{"compound": "rhombohedral intermetallic Pt₃Ni₅", "space_group": "R3m", "system": "non-spin-polarized", "method": "DFT (LDA)", "remark": "doubtful: it includes the strain energy of another functional's geometry", "E − E(FM start) [meV per Ni atom]": 16.88}
{"compound": "tetragonal intermetallic ScPd₂Ni", "space_group": "P4/mmm", "system": "AFM, alternating (001) planes", "method": "BEEF-vdW", "remark": "doubtful: it includes the strain energy of another functional's geometry", "E − E(FM start) [meV per Ni atom]": 1.62}
{"compound": "tetragonal intermetallic Pd₃NiAu₂", "space_group": "P4/mmm", "system": "AFM, alternating (110) planes", "method": "BLYP", "remark": "doubtful: it includes the strain energy of another functional's geometry", "E − E(FM start) [meV per Ni atom]": 54.22}
{"compound": "LiNi5", "space_group": "R32", "system": "no spin", "method": "WC", "remark": "doubtful: it includes the strain energy of another functional's geometry", "E − E(FM start) [meV per Ni atom]": 32.68}
{"compound": "Ni6ZnIn", "space_group": "P-6m2", "system": "spins alternating (0001) planes", "method": "optPBE-vdW", "remark": "doubtful: it includes the strain energy of another functional's geometry", "E − E(FM start) [meV per Ni atom]": 9.31}
{"compound": "tetragonal intermetallic MgPt₂Ni", "space_group": "P4/mmm", "system": "AFM, alternating (001) planes", "method": "hybrid DFT (HSE06)", "remark": "doubtful: it includes the strain energy of another functional's geometry", "E − E(FM start) [meV per Ni atom]": -21.72}
{"compound": "Pt7Ni", "space_group": "Fm-3m", "system": "no spin", "method": "DFT (r2SCAN)", "remark": "doubtful: it includes the strain energy of another functional's geometry", "E − E(FM start) [meV per Ni atom]": 241.2}
{"compound": "rhombohedral indium nickel fluoride InNiF₆", "space_group": "R-3", "system": "non-spin-polarized", "method": "DFT (LDA)", "remark": "doubtful: it includes the strain energy of another functional's geometry", "E − E(FM start) [meV per Ni atom]": 162.2}
{"compound": "trigonal intermetallic Pt₇Ni₂", "space_group": "P-31m", "system": "AFM, alternating (0001) planes", "method": "DFT (r2SCAN)", "remark": "doubtful: it includes the strain energy of another functional's geometry", "E − E(FM start) [meV per Ni atom]": -13.77}
{"compound": "orthorhombic intermetallic Pt₂Ni", "space_group": "Immm", "system": "AFM, alternating (001) planes", "method": "RPA@PBEsol", "remark": "doubtful: it includes the strain energy of another functional's geometry", "E − E(FM start) [meV per Ni atom]": 28.55}
{"compound": "tetragonal intermetallic PtNi₃", "space_group": "I4/mmm", "system": "AFM, alternating (100) planes", "method": "PBEsol+SOC", "remark": "doubtful: it includes the strain energy of another functional's geometry", "E − E(FM start) [meV per Ni atom]": 26.03}
{"compound": "tetragonal lanthanum nickel sulfide LaNi₂S₄", "space_group": "I4₁/a", "system": "AFM, alternating (110) planes", "method": "hybrid DFT (HSE06)", "remark": "doubtful: the cells may differ in a second way, such as a distortion that only some of them made, so their differences needn't come from the stated change", "E − E(FM start) [meV per Ni atom]": -141.7}
{"compound": "NiBi2O6", "space_group": "P42/mnm", "system": "no spin", "method": "DFT (r2SCAN)", "remark": "doubtful", "E − E(FM start) [meV per Ni atom]": 676.1}
{"compound": "cubic CsRbCdNiF₆", "space_group": "F-43m", "system": "AFM, alternating (111) planes", "method": "DFT (LDA)", "remark": "doubtful: it includes the strain energy of another functional's geometry", "E − E(FM start) [meV per Ni atom]": -14.93}